DFT results

Q: What does PET-OMAD-S (machine-learned potential) give for orthorhombic ordered HfSi1.5Ge0.5 (Amm2)?
A: The Voigt–Reuss–Hill shear modulus is 84.58 GPa, the E_Hill is 208.1 GPa, the νH is 0.230, the polycrystalline P-wave velocity is 5.260 km s⁻¹, the polycrystalline shear wave velocity is 3.114 km s⁻¹ and the Debye temperature from elastic constants is 405.0 K.

Q: What does PET-OMAD-S (machine-learned potential) give for monoclinic ordered TiSi0.75Ge0.25 (P2/m)?
A: The Voigt–Reuss–Hill shear modulus is 46.67 GPa, the E_Hill is 124.8 GPa, the νH is 0.337, the polycrystalline P-wave velocity is 6.158 km s⁻¹, the polycrystalline shear wave velocity is 3.055 km s⁻¹ and the Debye temperature from elastic constants is 419.0 K.

Task: estimate the PET-OMat-S (machine-learned potential) result for HfW2Sn (P21/m).
Answer: Voigt–Reuss–Hill shear modulus 60.06 GPa, E_Hill 161.2 GPa, νH 0.342, polycrystalline P-wave velocity 4.147 km s⁻¹, polycrystalline shear wave velocity 2.031 km s⁻¹ and Debye temperature from elastic constants 254.7 K

Task: estimate the DFT-PBEsol result for rhombohedral Hg6Cu (R-3m) (remark: doubtful: it relaxed to a cell whose proportions differ from the given one's by over 8%).
Answer: Voigt–Reuss–Hill shear modulus 6.65 GPa, E_Hill 19.53 GPa and νH 0.470

Task: estimate the PET-OMat-S (machine-learned potential) result for tetragonal CoPt6Ni (P4/mmm).
Answer: Voigt–Reuss–Hill shear modulus 78.36 GPa, E_Hill 210.0 GPa, elastic stiffness c11 292.5 GPa, elastic stiffness c12 182.0 GPa, elastic stiffness c13 181.0 GPa and elastic stiffness c33 294.0 GPa

Task: estimate the MACE-MPA-0 (machine-learned potential) result for cubic Sr3ZnO4 (Pm-3m).
Answer: Voigt–Reuss–Hill shear modulus 61.94 GPa, E_Hill 151.9 GPa, elastic stiffness c11 188.7 GPa, elastic stiffness c12 44.37 GPa, elastic stiffness c44 55.94 GPa and νH 0.226

Task: estimate the PET-MAD-S 1.6 (machine-learned potential) result for tetragonal Li2CsICl2 (I-42m).
Answer: Voigt–Reuss–Hill shear modulus 4.20 GPa, E_Hill 11.72 GPa, elastic stiffness c11 23.88 GPa, elastic stiffness c12 14.96 GPa, elastic stiffness c13 18.11 GPa and elastic stiffness c33 18.96 GPa

Task: estimate the PET-MAD-S 1.6 (machine-learned potential) result for orthorhombic MgAgHg2Te4 (Ama2).
Answer: Voigt–Reuss–Hill shear modulus 7.57 GPa, E_Hill 21.31 GPa, νH 0.408, polycrystalline P-wave velocity 2.758 km s⁻¹, polycrystalline shear wave velocity 1.087 km s⁻¹ and Debye temperature from elastic constants 113.4 K

Q: What does PET-OMat-S (machine-learned potential) give for tetragonal InScSe2 (P4/mmm)?
A: The Voigt–Reuss–Hill shear modulus is 19.89 GPa, the E_Hill is 53.41 GPa, the elastic stiffness c11 is 79.50 GPa, the elastic stiffness c12 is 53.66 GPa, the elastic stiffness c13 is 32.04 GPa and the elastic stiffness c33 is 115.1 GPa.

Q: What does DFT-PBEsol give for In3GaAsSb3 (R3m)?
A: The Voigt–Reuss–Hill shear modulus is 22.77 GPa, the E_Hill is 58.81 GPa, the elastic stiffness c11 is 80.09 GPa, the elastic stiffness c12 is 32.27 GPa, the elastic stiffness c13 is 27.24 GPa and the elastic stiffness c33 is 89.30 GPa.

Q: What does PET-OMat-S (machine-learned potential) give for monoclinic Ru2MoAl7Co (Cm)?
A: The Voigt–Reuss–Hill shear modulus is 61.03 GPa, the E_Hill is 161.0 GPa, the νH is 0.319, the polycrystalline P-wave velocity is 6.291 km s⁻¹, the polycrystalline shear wave velocity is 3.244 km s⁻¹ and the Debye temperature from elastic constants is 446.4 K.

Q: What does DFT-PBEsol give for tetragonal Li2TlNbO4 (I-42m)?
A: The Voigt–Reuss–Hill shear modulus is 10.10 GPa, the E_Hill is 28.58 GPa, the elastic stiffness c11 is 96.51 GPa, the elastic stiffness c12 is 51.82 GPa and the elastic stiffness c13 is 36.97 GPa.